Computed values

## Cu₂Ir [P3̄m1]
GGA-PBEsol results
K0: 233 GPa

## Ba2Au [Fm-3m]
SevenNet-0 (machine-learned potential) results
K0: 15 GPa

## GeB₂ZrS₃O₃ [P1]
HSE06 hybrid DFT results
K0: 45 GPa

## SnSiO₄ [P2/c]
GGA-PBEsol results
K0: 237 GPa

## IrKSe₂ [P3̄m1]
GGA-PBEsol results
K0: 63 GPa

## Cd₄MgS₅ [I4̄m2]
GGA-PBEsol results
K0: 61 GPa

## Ti2TaNbC4 [Pmm2]
GGA-PBEsol results
K0: 299 GPa

## TiIr3 [R-3m]
r2SCAN meta-GGA results
K0: 321 GPa

## Ir₅Re [Cmmm]
PET-OMAD-S (machine-learned potential) results
K0: 361 GPa

## Zn₂Ag₄Ge [Cmmm]
GGA-PBEsol results
K0: 96 GPa

## PdNi8 [I4/mmm]
GGA-PBEsol results
K0: 224 GPa

## BaNiZnCl6 [P312]
HSE06 hybrid DFT results
K0: 36 GPa

## Ag₃CuBr₄ [P4̄3m]
GGA-PBEsol results
K0: 41 GPa

## Al₃CuNiCo [Amm2]
GGA-PBEsol results
K0: 148 GPa

## TaMo₂TiSi₄ [Pmm2]
PET-OMat-S (machine-learned potential) results
K0: 173 GPa

## Ta₄C₂Se₂TeS [Cm]
rVV10 results
K0: 65 GPa